First-principles data

When a (110)-oriented Al2CuCo surface [Fm-3m] (t_film = 8.2 Å) is calculated with MVS, the electronic DOS in a window of about ±0.2 eV centered on the Fermi energy is 0.549 states/eV per atom. We ran BLYP on Mn replacing Al (Mn_Al) in gamma-titanium aluminide [P4/mmm] (1/16 substitution) and found that its electronic DOS in a window of about ±0.4 eV centered on the Fermi energy is 0.869 states/eV per atom. We ran r2SCAN+SOC on Hf2ZrPd4Si4 [Immm] (remark: doubtful: it includes the strain energy of another functional's geometry) and found that its ΔH_f is -0.90 eV per atom. We ran MACE-MPA-0 (machine-learned potential) on Pt substituting for Ti (site 1 of 2) in D024 TiPd3 [P63/mmc] (1 in 12) and found that its substitution energy E_sub is 2.14 eV. When Cd replacing Au (Cd_Au) in Zn2AuBaGe [I4mm] (1/5 substitution) is calculated with PBEsol, the electronic DOS in a window of about ±0.4 eV centered on the Fermi energy is 0.385 states/eV per atom. We ran PET-OMat-S (machine-learned potential) on AgTiZr [I4mm] and found that its elastic modulus C44 is 57.35 GPa, its ν (Hill average) is 0.329, its longitudinal wave velocity of the polycrystalline aggregate is 4.622 km/s, its transverse acoustic velocity v_T in polycrystalline form is 2.334 km/s and its elastic Debye temperature θ_D is 289.8 K. We ran LDA on ULiN2 [I41/amd] and found that its electronic DOS in a window of about ±0.4 eV centered on the Fermi energy is 1.022 states/eV per atom, its spin polarization around the Fermi energy is 58.41 % and its largest atomic spin magnetic moment is 0.785 μ_B. When CdSnO3 (cadmium metastannate) [P21/m] is calculated with PBEsol, the volume is 15.0 Å^3/atom.